formula & space group & case & theory & remark & ΔV$_m$ (> 0 if the migration barrier rises under compression) [Å3] & biaxial strain sensitivity of the activation energy for migration, (111) plane, tension positive, signed minimum over orientations [meV/%] & biaxial strain sensitivity of the activation energy for migration, (111) plane, tension positive, signed maximum over orientations [meV/%] & (∂E$_m$/∂ε)_min over orientations, uniaxial stress along [100], tension positive [meV/%] & maximum strain derivative of the migration barrier over orientations, uniaxial stress along [100] (tensile strain positive) [meV/%] \\
\hline
platinum (Pt) & Fm$\bar{3}$m & migration of the $\mathrm{Ag_{Pt}}$–$\mathrm{V_{Pt}}$ pair, path: the lowest for long-range travel & RPBE & a rival form or path lies close; the same calculation in PBEsol missed its lab check & 2.7 & -54 & -4 & -82 & 43 \\